DFT results

At the PBEsol level, Sc-substituted wurtzite AlN (16.7% cation-site substitution) ((0001) film at 0% biaxial strain, one quasi-random Al40Sc8N48 cell, single domain) (remark: not checked against measurements) shows a substrate-clamped piezoelectric constant d33,f in the out-of-plane direction of 8.00 pm/V.
At the LDA level, polar Pca2₁ Hf0.5Zr0.5O2 containing Ba on 3.12% of cation sites together with compensating O-site vacancies on 1.56% of O sites ((111) film at +3% biaxial strain, one quasi-random Zr16Hf15BaO63 cell, single domain, axis 1 the long one and 3 along the polarization as counted from fluorite) (remark: not checked against measurements; functionals disagree widely) shows a substrate-clamped piezoelectric constant d33,f in the out-of-plane direction of 0.38 pm/V.
According to r2SCAN+rVV10, wurtzite-structure GaN containing 8.33 at.% calcium and 8.33 at.% zirconium relative to total cations ((0001) film at 0% biaxial strain, one quasi-random Ga40Ca4Zr4N48 cell, single domain) (remark: this method missed its lab check) has a substrate-clamped piezoelectric constant d33,f in the out-of-plane direction of 3.83 pm/V.
According to PBEsol, La:HfO2 (polar Pca2_1, 12.5% cation substitution, dopants clustered on adjacent sites, compensating vacancies on 3.12% of O sites) (stress-free, Hf28La4O62 cell, single domain, axis 1 the long one and 3 along the polarization as counted from fluorite) (remark: not checked against measurements; the polar phase is strongly distorted; functionals disagree widely) has a piezoelectric strain coefficient d33,f of a laterally clamped film, along c of -2.00 pm/V.
According to r2SCAN+rVV10, polar orthorhombic (Pca21) ZrO2 with Ce on 6.25% of the cation sites ((111) film at +2% biaxial strain, one quasi-random Zr30Ce2O64 cell, single domain, axis 1 the long one and 3 along the polarization as counted from fluorite) (remark: not checked against measurements) has a substrate-clamped piezoelectric constant d33,f in the out-of-plane direction of -1.44 pm/V.
According to LDA, wurtzite-structure GaN containing 16.7 at.% calcium and 16.7 at.% titanium relative to total cations ((0001) film at +2% biaxial strain, one quasi-random Ga32Ca8Ti8N48 cell, single domain) (remark: the same calculation in r2SCAN+rVV10 missed its lab check) has a substrate-clamped piezoelectric constant d33,f in the out-of-plane direction of 7.93 pm/V.
At the r2SCAN+rVV10 level, the polar Pca2₁ phase of ZrO2 with 6.25 cat.% Y and 6.25 cat.% Ta ((001) film at +2% biaxial strain, one quasi-random Zr28Y2Ta2O64 cell, single domain, axis 1 the long one and 3 along the polarization as counted from fluorite) (remark: not checked against measurements) shows a substrate-clamped piezoelectric constant d33,f in the out-of-plane direction of -7.21 pm/V.
At the r2SCAN+rVV10 level, wurtzite-structure AlN containing 8.33 at.% calcium and 8.33 at.% titanium relative to total cations ((0001) film at -1% biaxial strain, one quasi-random Al40Ca4Ti4N48 cell, single domain) (remark: this method missed its lab check) shows a substrate-clamped piezoelectric constant d33,f in the out-of-plane direction of 4.51 pm/V.
At the r²SCAN level, Sc-substituted wurtzite GaN (16.7% cation-site substitution) ((0001) film at +2% biaxial strain, one quasi-random Ga40Sc8N48 cell, single domain) (remark: the same calculation in r2SCAN+rVV10 missed its lab check) shows a substrate-clamped piezoelectric constant d33,f in the out-of-plane direction of 5.94 pm/V.
According to r2SCAN+rVV10, polar orthorhombic (Pca21) ZrO2 with Ca on 3.12% of the cation sites and compensating vacancies on 1.56% of the O sites ((111) film at 0% biaxial strain, one quasi-random Zr31CaO63 cell, single domain, axis 1 the long one and 3 along the polarization as counted from fluorite) (remark: not checked against measurements) has a substrate-clamped piezoelectric constant d33,f in the out-of-plane direction of -2.34 pm/V.
At the r2SCAN+rVV10 level, polar orthorhombic (Pca21) Hf0.5Zr0.5O2 with Gd on 12.5% of the cation sites and compensating vacancies on 3.12% of the O sites ((001) film at 0% biaxial strain, one quasi-random Hf14Zr14Gd4O62 cell, single domain, axis 1 the long one and 3 along the polarization as counted from fluorite) (remark: not checked against measurements) shows a substrate-clamped piezoelectric constant d33,f in the out-of-plane direction of -2.19 pm/V.
At the LDA level, polar Pca2₁ ZrO2 containing Be on 3.12% of cation sites together with compensating O-site vacancies on 1.56% of O sites (stress-free, one quasi-random Zr31BeO63 cell, single domain, axis 1 the long one and 3 along the polarization as counted from fluorite) (remark: not checked against measurements) shows a piezoelectric strain coefficient d33,f of a laterally clamped film, along c of -9.89 pm/V.
According to r²SCAN, B-substituted wurtzite GaN (4.17% cation-site substitution) ((0001) film at -1% biaxial strain, one quasi-random Ga46B2N48 cell, single domain) (remark: the same calculation in r2SCAN+rVV10 missed its lab check) has a substrate-clamped piezoelectric constant d33,f in the out-of-plane direction of 1.29 pm/V.
At the r²SCAN level, polar orthorhombic (Pca21) HfO2 with La on 6.25% of the cation sites and compensating vacancies on 1.56% of the O sites ((001) film at -3% biaxial strain, one quasi-random Hf30La2O63 cell, single domain, axis 1 the long one and 3 along the polarization as counted from fluorite) (remark: not checked against measurements; functionals disagree widely) shows a substrate-clamped piezoelectric constant d33,f in the out-of-plane direction of -0.04 pm/V.
According to LDA, B-substituted wurtzite Al0.67Sc0.33N (8.33% cation-site substitution) ((0001) film at +3% biaxial strain, one quasi-random Al28Sc16B4N48 cell, single domain) (remark: the same calculation in r2SCAN+rVV10 missed its lab check; functionals disagree widely) has a substrate-clamped piezoelectric constant d33,f in the out-of-plane direction of 36.65 pm/V.
At the r²SCAN level, wurtzite-structure AlN containing 16.7 at.% magnesium and 16.7 at.% titanium relative to total cations ((0001) film at +3% biaxial strain, one quasi-random Al32Mg8Ti8N48 cell, single domain) (remark: the same calculation in r2SCAN+rVV10 missed its lab check; functionals disagree widely) shows a substrate-clamped piezoelectric constant d33,f in the out-of-plane direction of 18.48 pm/V.
At the LDA level, wurtzite AlN with Ca on 16.7% of the cation sites and Hf on 16.7% of the cation sites ((0001) film at +3% biaxial strain, one quasi-random Al32Ca8Hf8N48 cell, single domain) (remark: the same calculation in r2SCAN+rVV10 missed its lab check) shows a substrate-clamped piezoelectric constant d33,f in the out-of-plane direction of 19.35 pm/V.
According to LDA, wurtzite GaN with Sc on 25% of the cation sites ((0001) film at -1% biaxial strain, one quasi-random Ga36Sc12N48 cell, single domain) (remark: the same calculation in r2SCAN+rVV10 missed its lab check) has a substrate-clamped piezoelectric constant d33,f in the out-of-plane direction of 4.39 pm/V.
At the LDA level, wurtzite AlN with Sc on 8.33% of the cation sites ((0001) film at +1% biaxial strain, one quasi-random Al44Sc4N48 cell, single domain) (remark: not checked against measurements) shows a substrate-clamped piezoelectric constant d33,f in the out-of-plane direction of 7.58 pm/V.
According to PBEsol, polar Pca2₁ HfO2 containing Sr on 3.12% of cation sites together with compensating O-site vacancies on 1.56% of O sites ((001) film at -3% biaxial strain, one quasi-random Hf31SrO63 cell, single domain, axis 1 the long one and 3 along the polarization as counted from fluorite) (remark: not checked against measurements; functionals disagree widely) has a substrate-clamped piezoelectric constant d33,f in the out-of-plane direction of -1.30 pm/V.
At the r2SCAN+rVV10 level, polar orthorhombic (Pca21) Hf0.5Zr0.5O2 with uncompensated vacancies on 3.12% of the O sites ((001) film at 0% biaxial strain, one quasi-random Hf16Zr16O62 cell, single domain, axis 1 the long one and 3 along the polarization as counted from fluorite) (remark: not checked against measurements) shows a substrate-clamped piezoelectric constant d33,f in the out-of-plane direction of -5.23 pm/V.
According to PBEsol, Gd-substituted wurtzite AlN (33.3% cation-site substitution) ((0001) film at 0% biaxial strain, one quasi-random Al32Gd16N48 cell, single domain) (remark: the same calculation in r2SCAN+rVV10 missed its lab check) has a substrate-clamped piezoelectric constant d33,f in the out-of-plane direction of 8.79 pm/V.
At the r²SCAN level, the polar Pca2₁ phase of HfO2 with 12.5 cat.% Ga and 12.5 cat.% Nb (stress-free, one quasi-random Hf24Ga4Nb4O64 cell, single domain, axis 1 the long one and 3 along the polarization as counted from fluorite) (remark: not checked against measurements; functionals disagree widely) shows a piezoelectric strain coefficient d33,f of a laterally clamped film, along c of -8.35 pm/V.
According to LDA, Y-substituted wurtzite AlN (16.7% cation-site substitution) ((0001) film at -3% biaxial strain, one quasi-random Al40Y8N48 cell, single domain) (remark: the same calculation in r2SCAN+rVV10 missed its lab check) has a substrate-clamped piezoelectric constant d33,f in the out-of-plane direction of 3.70 pm/V.